- FeCa₂O₃Cl in No. 129, (101) slab, outermost layer O, subsurface Fe: r2SCAN+U γ_surf 0.80 J/m2
- NASICON-type RbSn₂P₃O₁₂, native Sn interstitial (Snᵢ): r2SCAN with HSE06 band edges (remark: further charges may be stable) (4+/2+) defect level above the top of the valence band 0.97 eV, (4+/2+) defect level below the bottom of the conduction band 4.73 eV, (2+/0) defect level above the top of the valence band 3.66 eV, (2+/0) defect level below the bottom of the conduction band 2.04 eV
- Sc₂TeSe₂ in No. 71, Se vacancy (V_Se), in the growth environment that most promotes this defect: r2SCAN+rVV10 with HSE06 band edges (remark: further charges may be stable) formation energy in the +2 charge state with the Fermi level at the valence band maximum 0.31 eV
- AlCo₂U₂ in No. 127, (100) slab, outermost layer Al, subsurface Co: r²SCAN work function Φ 4.11 eV
- GaAs, vacancy-Si pair (V_As–Si_As): r²SCAN (remark: v_As can rearrange into a lower defect) Eb for (Si_As-V_As)[2+] formed from Si_As[-] + V_As[3+] (positive = bound) 0.82 eV, Eb for (Si_As-V_As)[0] formed from Si_As[-] + V_As[+] (positive = bound) 0.40 eV, Eb for (Si_As-V_As)[2-] formed from Si_As[-] + V_As[-] (positive = bound) -0.13 eV
- Ba2Cu2CoO2S2 in I4/mmm, (105) surface, ending in half a plane of O over Cu, from the bulk band edges: r²SCAN ionization potential 3.58 eV
- CaCuSF in P4/nmm, S on F's site: r2SCAN with HSE06 band edges (remark: further charges may be stable) number of unpaired electrons in the 0 charge state 1, number of unpaired electrons in the -1 charge state 0.00
- Cs3B6H12Se4Br in P63mc, Be on B's site, site 6c at 0.44 0.56 0.67: r2SCAN with HSE06 band edges (remark: further charges may be stable) (+/-) defect level above the top of the valence band 2.15 eV, (+/-) defect level below the bottom of the conduction band 3.47 eV